Calculated properties

a-In–Ga–Zn–O (14.3 at.% In, 14.3 at.% Ga, 14.3 at.% Zn and 57.1 at.% O), indium-site copper, mean over sites by HSE (remark: this method failed its lab check; a learned potential made the glass; often metastable) -> trap level E_t − E_v (-/2-) 3.60 eV, trap depth E_c − E_t (-/2-) -0.91 eV
MgCd3Te4 (P-43m), cadmium self-interstitial by r²SCAN+rVV10 with HSE06 band edges (remark: further charges may be stable) -> trap level E_t − E_v (2+/0) 1.57 eV, trap depth E_c − E_t (2+/0) 0.43 eV
Zr3Sn2Se8 (C2/m), tin-site indium by HSE (remark: further charges may be stable) -> trap level E_t − E_v (+/-) 0.49 eV, trap depth E_c − E_t (+/-) 0.41 eV
cristobalite-type BAsO4, vacancy on the oxygen sublattice by r²SCAN with HSE06 band edges (remark: further charges may be stable) -> trap level E_t − E_v (2+/+) 1.77 eV
boron subarsenide (B6As), arsenic-site sulfur by HSE -> trap level E_t − E_v (+/0) 1.96 eV, trap depth E_c − E_t (+/0) 1.44 eV, trap level E_t − E_v (0/-) 3.03 eV, trap depth E_c − E_t (0/-) 0.37 eV
rhombohedral LaAlO3 (R-3c), defect pair of a vacancy on the aluminum sublattice and aluminum-site magnesium by HSE (remark: the host may rearrange around Mg_Al–v_Al(+2); the host may rearrange around Mg_Al–v_Al(0); a level of Mg_Al–v_Al may be missing) -> trap level E_t − E_v (2+/0) 0.33 eV, trap depth E_c − E_t (2+/0) 5.13 eV
MoO3 (Pna21), molybdenum-site niobium by r²SCAN with HSE06 band edges -> trap level E_t − E_v (3+/2+) 0.95 eV, trap depth E_c − E_t (3+/2+) 2.13 eV
chalcopyrite MgSnSb2, tin-site niobium by DD-RSH-CAM -> trap level E_t − E_v (+/0) 0.08 eV, trap level E_t − E_v (0/-) 0.65 eV, trap depth E_c − E_t (0/-) 0.47 eV